Computed values

[DFT-LDA] Heusler TiRu2Al (Fm-3m), (110) surface, 17.0 Å film: electronic density of states near the Fermi level (within about 0.2 eV) = 0.754 states/eV per atom
[r²SCAN] ScIn2AlN4 (Cm), (010) surface, 8.5 Å film: E_vac − E_CBM = 3.48 eV
[GGA-PBEsol] S5Ta2 (Pmmn), W-for-Ta substitution, substituted fraction x = 1/8: substitutional energy = 1.53 eV
[PBE+D3(BJ)] GaInSe2 (P-6m2): theoretical widest gap in the density of states around E_F = 0.427 eV, theoretical occupied-unoccupied gap = 0.427 eV
[DFT-LDA] Al2GaInSb4 (Cm) (remark: doubtful: it includes the strain energy of another functional's geometry): E_f = -0.15 eV atom⁻¹
[DFT-LDA] GaAl3PAs3 (R3m): theoretical widest gap in the density of states around E_F = 1.109 eV, theoretical occupied-unoccupied gap = 1.109 eV
[HSE06@PBE] 4H-stannic sulfide, nanosheet, 1-layer slab: E_vac − E_VBM = 7.32 eV [lab value: SnS2 (P-3m1): ionisation energy 6.44 eV (single crystal, 300 K, slight surface contamination, possible band bending, XPS)]
[HSE06@PBE] AlInMgO4 (Imma), neutral O interstitial, 28-atom supercell: theoretical widest gap in the density of states around E_F = 4.368 eV, theoretical occupied-unoccupied gap = 4.368 eV
[GGA-PBE] Al4CuNiPt2 (Amm2): electronic density of states near the Fermi level (within about 0.4 eV) = 0.298 states/eV per atom
[GGA-PBE] SSeTe2Zn4 (P3m1): theoretical widest gap in the density of states around E_F = 0.416 eV, theoretical occupied-unoccupied gap = 0.416 eV
[DFT-LDA] Al2Bi2Cl8Cu2S3 (P6_3/m) (remark: doubtful: it includes the strain energy of another functional's geometry): E_f = -1.15 eV atom⁻¹
[GGA-PBE] GeSi3 (R3m), As-for-Ge substitution, substituted fraction x = 1/7: cell parameter a = 3.900 angstrom, cell parameter along the c axis = 19.19 angstrom, mean distance between the dopant and its 4 nearest neighbours = 2.444 angstrom, volume change per atom = -0.351 %
[PW91] CoFe (Pm-3m): theoretical bandgap energy = 0.00 eV [lab value: CoFe (phase not stated): band gap 0 eV (metallic, no gap)]
[r²SCAN] (11-20) AsHgK surface (P6_3/mmc), d_slab = 9.0 Å: E_vac − E_CBM = 2.94 eV
[HSE] Bi2Sb2SeTe5, nanosheet (remark: doubtful): E_vac − E_CBM = 4.34 eV
[r²SCAN] CuAl2-type FeZr2: electronic density of states near the Fermi level (within about 0.2 eV) = 0.871 states/eV per atom
[HSE06@PBE] (11-20) CdTe2Zn surface (R3m), d_slab = 6.6 Å: theoretical bandgap energy = 2.25 eV
[GGA-PBE] (1 0 0) PbSe2Sn surface (P4/nmm), d_slab = 8.7 Å: E_vac − E_VBM = 4.46 eV
[MACE-MPA-0 (machine-learned potential)] MgZn4O5 (Imm2): Voigt–Reuss–Hill shear modulus = 42.64 GPa, E_Hill = 115.0 GPa, Poisson's ratio (Voigt–Reuss–Hill average) = 0.349, isotropic aggregate V_P = 6.119 km/s, polycrystalline transverse sound velocity = 2.947 km/s, Debye temperature from elastic wave velocities = 426.4 K
[optB86b-vdW] C3MoSi2 (P3m1): electronic density of states near the Fermi level (within about 0.4 eV) = 0.339 states/eV per atom
[SevenNet-l3i5 (machine-learned potential)] HfO4Sn (C2/m): compression modulus = 164 GPa
[r²SCAN+D3(BJ)] Al2SeS (P3m1): cell parameter a = 3.646 angstrom, cell parameter along the c axis = 32.28 angstrom
[r²SCAN] CsFeS2 (Imm2): largest local spin magnetic moment μ_spin = 3.269 Bohr magnetons
[GGA-PBEsol] (0 1 0) BiMg2 surface (Amm2), d_slab = 7.1 Å: electron work function = 3.94 eV